Simulation summary

Q: What does r²SCAN+D3(BJ) give for ordered TaTe<sub>0.75</sub>S<sub>1.25</sub> (Pm) (remark: doubtful: it includes the strain energy of another functional's geometry)?
A: The energy of mixing from TaS2 and TaTe2 in the R3m structure is 8.014 meV/atom.

Task: estimate the r²SCAN+D3(BJ) result for ordered TaTe<sub>1.25</sub>S<sub>0.75</sub> (Pm) (remark: doubtful: it includes the strain energy of another functional's geometry).
Answer: energy of mixing from TaS2 and TaTe2 in the R3m structure 7.383 meV/atom